Computed values

r²SCAN+rVV10 predicts that Na$_3$BiSc$_2$Te$_6$ in C2/m, monoclinic has a distance between the nearest scandium and tellurium atoms of 2.95 Å, a distance between the nearest bismuth and tellurium atoms of 3.10 Å and a distance between the nearest sodium and tellurium atoms of 3.13 Å.
r²SCAN predicts that MgGe(PO$_4$)$_2$ in C2/m, monoclinic has a distance between the nearest phosphorus and oxygen atoms of 1.48 Å, a distance between the nearest germanium and oxygen atoms of 1.83 Å and a distance between the nearest magnesium and oxygen atoms of 1.97 Å.
r²SCAN+rVV10 gives KCeZnTe3 in Cmcm a distance between the nearest zinc and tellurium atoms of 2.64 Å, a distance between the nearest cerium and tellurium atoms of 3.18 Å and a distance between the nearest potassium and tellurium atoms of 3.54 Å.
r²SCAN predicts that Ba$_3$Ag$_4$Al$_7$ in C2/m, monoclinic has a nearest-neighbour Al–Al distance of 2.62 Å, a distance between the nearest silver and aluminum atoms of 2.65 Å, a distance between the nearest barium and aluminum atoms of 3.38 Å and a distance between the nearest barium and silver atoms of 3.39 Å.
r²SCAN predicts that Ag$_3$Cr$_3$TiS$_8$ in Cm, monoclinic has a distance between the nearest titanium and sulfur atoms of 2.33 Å, a distance between the nearest chromium and sulfur atoms of 2.38 Å and a distance between the nearest silver and sulfur atoms of 2.41 Å.
r²SCAN predicts that YCo3P2 in C2/m has a distance between the nearest cobalt and phosphorus atoms of 2.14 Å and a distance between the nearest yttrium and phosphorus atoms of 2.80 Å.
r²SCAN predicts that SrMgPd$_5$P$_2$ in P4/mmm, tetragonal has a nearest-neighbour P–P distance of 2.28 Å, a distance between the nearest palladium and phosphorus atoms of 2.42 Å, a distance between the nearest magnesium and palladium atoms of 2.79 Å, a nearest-neighbour Pd–Pd distance of 2.79 Å and a distance between the nearest strontium and palladium atoms of 3.16 Å.
r²SCAN+rVV10 predicts that TlHfS2Cl in P21/m has a distance between the nearest hafnium and chlorine atoms of 2.43 Å, a distance between the nearest hafnium and sulfur atoms of 2.50 Å and a distance between the nearest thallium and sulfur atoms of 3.18 Å.
r²SCAN gives Ru$_6$Al$_5$Ge in Cmmm, orthorhombic a distance between the nearest ruthenium and aluminum atoms of 2.56 Å and a distance between the nearest ruthenium and germanium atoms of 2.56 Å.
r²SCAN gives TaNi$_{14}$Ga in P4/mmm, tetragonal a nearest-neighbour Ni–Ni distance of 2.45 Å, a distance between the nearest nickel and gallium atoms of 2.51 Å and a distance between the nearest tantalum and nickel atoms of 2.51 Å.
r²SCAN+rVV10 predicts that NaBrF$_6$ in C2/m, monoclinic has a distance between the nearest bromine and fluorine atoms of 1.87 Å and a distance between the nearest sodium and fluorine atoms of 2.24 Å.
r²SCAN gives BaRhAsO$_6$ in P312, trigonal a distance between the nearest arsenic and oxygen atoms of 1.84 Å, a distance between the nearest rhodium and oxygen atoms of 1.95 Å and a distance between the nearest barium and oxygen atoms of 2.69 Å.
r²SCAN predicts that Sm$_2$Co$_{15}$Ga$_2$ in R$\bar{3}$m, rhombohedral has a nearest-neighbour Co–Co distance of 2.38 Å, a distance between the nearest cobalt and gallium atoms of 2.53 Å and a distance between the nearest samarium and cobalt atoms of 2.89 Å.
r²SCAN+rVV10 predicts that Rb3PmTb2Se6 in C2/m has a distance between the nearest terbium and selenium atoms of 2.89 Å, a distance between the nearest promethium and selenium atoms of 2.94 Å and a distance between the nearest rubidium and selenium atoms of 3.38 Å.
r²SCAN gives La$_4$NiPd$_3$ in Pmm2, orthorhombic a distance between the nearest nickel and palladium atoms of 2.94 Å, a distance between the nearest lanthanum and nickel atoms of 2.96 Å, a nearest-neighbour Pd–Pd distance of 3.00 Å and a distance between the nearest lanthanum and palladium atoms of 3.04 Å.
r²SCAN gives KFeIO$_6$ in P312, trigonal a distance between the nearest iodine and oxygen atoms of 1.89 Å, a distance between the nearest iron and oxygen atoms of 1.91 Å and a distance between the nearest potassium and oxygen atoms of 2.74 Å.
r²SCAN+U predicts that Sr$_5$Co$_2$F$_{16}$ in Ccce, orthorhombic has a distance between the nearest cobalt and fluorine atoms of 1.88 Å and a distance between the nearest strontium and fluorine atoms of 2.44 Å.
r²SCAN predicts that TaMo$_7$ in P4/mmm, tetragonal has a nearest-neighbour Mo–Mo distance of 2.73 Å and a distance between the nearest tantalum and molybdenum atoms of 2.75 Å.
r²SCAN gives CsUTaO6 in Imma a distance between the nearest tantalum and oxygen atoms of 1.95 Å, a distance between the nearest uranium and oxygen atoms of 2.06 Å and a distance between the nearest cesium and oxygen atoms of 3.32 Å.
r²SCAN gives Cs$_2$AgHgF$_6$ in I4/mmm, tetragonal a distance between the nearest mercury and fluorine atoms of 2.10 Å, a distance between the nearest silver and fluorine atoms of 2.11 Å and a distance between the nearest cesium and fluorine atoms of 3.20 Å.
r²SCAN gives SrNi$_6$Zn$_6$ in Immm, orthorhombic a distance between the nearest nickel and zinc atoms of 2.44 Å, a nearest-neighbour Ni–Ni distance of 2.47 Å, a nearest-neighbour Zn–Zn distance of 2.54 Å and a distance between the nearest strontium and zinc atoms of 2.87 Å.
r²SCAN+U gives Fe$_2$Cr(PO$_4$)$_3$ in R$\bar{3}$c, rhombohedral a distance between the nearest phosphorus and oxygen atoms of 1.51 Å, a distance between the nearest iron and oxygen atoms of 1.90 Å and a distance between the nearest chromium and oxygen atoms of 2.04 Å.
r²SCAN predicts that HfFeSb in F$\bar{4}$3m, cubic has a distance between the nearest iron and antimony atoms of 2.65 Å and a distance between the nearest hafnium and iron atoms of 2.65 Å.
r²SCAN gives CaYPt$_2$In$_4$ in Amm2, orthorhombic a distance between the nearest platinum and indium atoms of 2.76 Å, a distance between the nearest calcium and platinum atoms of 2.99 Å and a distance between the nearest yttrium and platinum atoms of 3.00 Å.
r²SCAN gives Rh$_5$IrPt$_2$ in I4/mmm, tetragonal a distance between the nearest rhodium and iridium atoms of 2.67 Å, a nearest-neighbour Rh–Rh distance of 2.67 Å and a nearest-neighbour Pt–Pt distance of 2.71 Å.
r²SCAN predicts that K$_2$Pt(CN)$_4$Br$_2$ in P2$_1$/c, monoclinic has a distance between the nearest carbon and nitrogen atoms of 1.16 Å, a distance between the nearest platinum and carbon atoms of 2.00 Å, a distance between the nearest platinum and bromine atoms of 2.51 Å and a distance between the nearest potassium and nitrogen atoms of 2.86 Å.
r²SCAN+rVV10 predicts that Tl$_3$Mg$_2$Cl$_7$ in Cmmm, orthorhombic has a distance between the nearest magnesium and chlorine atoms of 2.42 Å and a distance between the nearest thallium and chlorine atoms of 3.32 Å.
r²SCAN+rVV10 gives CsTe$_4$ in P2$_1$/c, monoclinic a nearest-neighbour Te–Te distance of 2.76 Å and a distance between the nearest cesium and tellurium atoms of 3.85 Å.
r²SCAN gives LiYBe$_2$H$_8$ in P$\bar{3}$m1, trigonal a distance between the nearest beryllium and hydrogen atoms of 1.40 Å, a distance between the nearest lithium and hydrogen atoms of 1.89 Å and a distance between the nearest yttrium and hydrogen atoms of 2.19 Å.
r²SCAN gives Sc$_5$MnCo$_6$ in Immm, orthorhombic a distance between the nearest scandium and cobalt atoms of 2.58 Å and a distance between the nearest manganese and cobalt atoms of 2.60 Å.
r²SCAN gives NaRh$_2$(P$_2$O$_7$)$_2$ in P$\bar{1}$, triclinic a distance between the nearest phosphorus and oxygen atoms of 1.51 Å, a distance between the nearest rhodium and oxygen atoms of 1.97 Å and a distance between the nearest sodium and oxygen atoms of 2.31 Å.
r²SCAN gives MgZr5P6 in C2/m a distance between the nearest magnesium and phosphorus atoms of 2.62 Å and a distance between the nearest zirconium and phosphorus atoms of 2.63 Å.